Calculated properties

Compound  Symmetry  Case  Method  Remark  ΔE_sub [eV]
BaMgPdZn  R3m, rhombohedral  point defect Cd_Mg, on 1 of 8 sublattice sites  MS1  doubtful: it includes the strain energy of another functional's geometry  0.05
β-Nb2C  -  point defect Sn_Nb, on 1 of 18 sublattice sites  r²SCAN+SOC  doubtful: it includes the strain energy of another functional's geometry  3.24
La2PdZn  P21/m  Ga substituting for Zn, 1 in 8  r²SCAN+SOC  doubtful: it includes the strain energy of another functional's geometry  -0.57
Cu6GaO8  I4/mmm  Ni substituting for Cu, 1 in 12  DFT-r2SCAN  -  -0.84
Ti3Ta3Si4  C2  In substituting for Si (site 3 of 3), 1 in 12  PET-OMAD-S (machine-learned potential)  -  2.71
Pt3Al  P4/mbm, tetragonal  point defect Ag_Al, on 1 of 8 sublattice sites  r²SCAN+SOC  doubtful: it includes the strain energy of another functional's geometry  3.39
YbFe2Ge2  I4/mmm, tetragonal  point defect Zn_Ge, on 1 of 10 sublattice sites  PET-OMat-S (machine-learned potential)  -  0.82
PdSeS  P3m1, trigonal  point defect P_S, on 1 of 9 sublattice sites  rev-vdW-DF2  -  0.33
Ca2ScBiO6  P2_1/c, monoclinic  point defect Sb_Bi, on 1 of 4 sublattice sites  DFT-HSE06  doubtful: it includes the strain energy of another functional's geometry  -2.87
Ba3SiO5  I4/mcm  Cs substituting for Ba (8-fold site), 1 in 12  BEEF-vdW  doubtful: it includes the strain energy of another functional's geometry  4.09
Y4Cu2ZnGa  R-3m, rhombohedral  point defect Sn_Ga, on 1 of 4 sublattice sites  DFT-r2SCAN  -  -0.24
Pt2Al3  P-3m1, trigonal  point defect Ga_Pt, on 1 of 18 sublattice sites  DFT-r2SCAN  doubtful  2.76